{"compound": "Co2Cu6Ni3Pt5", "space_group": "P1", "system": "P1 site ordering, fraction of unlike pairs = 62%", "method": "r2SCAN", "mass density [g/cm^3]": 13.55, "mean nearest-neighbour distance [Å]": 2.530, "a [Å]": 4.502, "lattice parameter b [Å]": 5.268, "lattice constant c [Å]": 9.335}
{"compound": "W3VMn8", "space_group": "P3m1", "method": "r2SCAN", "near-Fermi-level density of states (DOS, window half-width ≈ 0.4 eV) [states/eV per atom]": 1.287}
{"compound": "Cl6IP", "space_group": "P-42_1m", "method": "rev-vdW-DF2", "median optical transition energy [eV]": 6.612}
{"compound": "P5Y", "space_group": "P2_1/m", "system": "+2% [100] uniaxial strain", "method": "MACE-MPA-0+D3(BJ) (machine-learned potential)", "elastic strain energy [meV atom⁻¹]": 1.008, "σ (uniaxial, tension positive) [GPa]": 0.864}
{"compound": "AsIn2Sb", "space_group": "R3m", "method": "LAK", "remark": "doubtful: it includes the strain energy of another functional's geometry", "formation energy from the elements [eV atom⁻¹]": -0.35}
{"compound": "AlCuSiTe4", "space_group": "I-4", "system": "under biaxial strain of -3% in the (001) plane", "method": "r2SCAN", "atomic volume [A^3/atom]": 28.9}
{"compound": "C3H6Cl6Si3", "space_group": "P-1", "method": "r2SCAN+D3(BJ)-ATM", "hole conductivity effective mass (directional harmonic mean) [m_e]": 2.923}
{"compound": "Hf4Ru3Zn", "space_group": "P4/mmm", "system": "pressure: 8 GPa", "method": "PBEsol", "near-Fermi-level density of states (DOS, window half-width ≈ 0.2 eV) [states/eV per atom]": 0.263}
{"compound": "CuHfO3", "space_group": "R-3", "method": "r2SCAN", "atomic volume [A^3/atom]": 11.3}
{"compound": "Br5ClZr2", "space_group": "Amm2", "method": "r2SCAN+D3(BJ)", "compression modulus [GPa]": 14}
{"compound": "Rb4MoS4", "space_group": "P-43m", "system": "+3.6% shear strain between [110] and [001]", "method": "LDA", "largest local spin magnetic moment μ_spin [μ_B]": 1.269}
{"compound": "ZnSnSe3", "space_group": "R-3", "method": "r2SCAN", "calculated Eg (direct) [eV]": 0.913}